{"compound": "aqueous cleavage of the Hf-O bond of Hf(OH)3-OTi(OH)3 (a cluster model of doped or mixed HfO2) by HF with H3O⁺", "system": "via initial addition of the incoming ligand to the metal, 1 M etchant as a preformed complex, 3 added explicit waters", "method": "LC-ωPBE-D3(BJ)/SMD//B3LYP-D4", "remark": "this method missed its lab check; includes the metal's uptake of water; the metal may hold too few waters; forms with a further bridge, which can be much lower, were left out", "ΔG(separated reactants → reactant complex) at 25 °C [kJ mol⁻¹]": -93.0, "ΔG of TS1 for Hf-F bond formation at 25 °C with respect to the separate reactants [kJ mol⁻¹]": -50.1, "free energy of intermediate 1 (bond not yet cleaved, new ligand other than water bound to the metal) at 25 °C with respect to the separated reactants [kJ mol⁻¹]": -125.3, "Gibbs free energy of the second intermediate (bond intact, new non-water ligand on the metal) relative to the separated reactants at 25 °C [kJ mol⁻¹]": -81.8, "ΔGPC relative to isolated reactants (T = 25 °C) [kJ mol⁻¹]": -93.7}
{"compound": "Al(C2H5)(dmap) adsorbed on Al-terminated θ-CuAl2(001)", "system": "dmap: 1-dimethylamino-2-propoxide", "method": "rev-vdW-DF2", "ΔΦ upon adsorption (1 adsorbate per 1.83 nm²) [eV]": -0.97, "highest harmonic vibrational frequency of the adsorbate [cm-1]": 3051}
{"compound": "bis(N,N'-diisopropylacetamidinato)magnesium adsorbed on hydroxylated α-Al2O3(0001), with 15.3 bridging OH per nm²", "system": "adsorbed as the whole molecule, 0.73 per square nanometre", "method": "HSE06-D3//r2SCAN+rVV10", "remark": "not checked against measurements", "adsorption energy, negative when adsorption is favourable [eV]": -1.79}
{"compound": "bixbyite indium sesquioxide", "space_group": "Ia-3", "system": "Ga-for-In substitution neighboring an O self-interstitial, charge 0, on the In site with 6 O at 2.13 to 2.23 Å, atom: In with 7 O at 2.15 to 2.27 Å, 2.3 Å from the defect", "method": "DFT-r2SCAN", "ground-state Bader charge of In [e]": 1.98, "Bader charge difference Δq of In (defective minus pristine crystal) [e]": 0.04}